Computed values

HSE06 on r²SCAN geometries predicts that an O atom (bonded to 3 In and 1 Ga; 3.21 Å from the defect) at an O vacancy (charge 0; the missing O was bonded to 2 In and 1 Ga; nearest metals Ga at 1.5 Å, In at 1.9 Å, In at 2.4 Å, In at 3.2 Å and Ga at 3.3 Å) in amorphous indium-gallium oxide (2:1 In:Ga) (remark: such values missed their lab check; a learned potential made the glass) has a ¹⁷O quadrupole coupling C_Q (eQV_zz/h) of -1.65 MHz.

r²SCAN+rVV10 predicts that an isolated Cu adatom on Al(111) under 1.5% biaxial compressive strain (remark: not checked against measurements) has an adatom migration barrier for hopping in the most favorable direction of 0.044 eV and an activation barrier for atomic exchange between the adatom and the surface layer of 0.650 eV.

RPBE//rev-vdW-DF2 gives the surface reaction HCOOH_ads → COOH_ads + H_ads on Rh(111) with 3.0 × 10¹⁴ cm⁻² of preadsorbed PF3 (1.01 nm² cell) a reaction barrier measured from the adsorbed reactant of 0.58 eV and an activation barrier for the back reaction starting from separately adsorbed products of 0.99 eV.

rev-vdW-DF2 gives TiF adsorbed on Al-terminated γ-TiAl(110) precovered with 17.5 Al per nm² (1.37 nm² cell) (remark: this method missed its lab check on clean surfaces) a formation energy, ΔE_form, using solid Ti, HF gas and H2 gas as references of -1.62 eV and a weakening of adsorption relative to the clean surface (positive if weaker) of 0.02 eV.